Computed values

Compound  Space group  System  Functional  VBM depth below vacuum [eV]
monoclinic Rb2Te5  C2/m  (001) slab, 15.3 Å slab  hybrid DFT (HSE06)  3.61
tetragonal In4GaAs5  I-4  (100) slab, 9.5 Å slab  HSEsol  4.97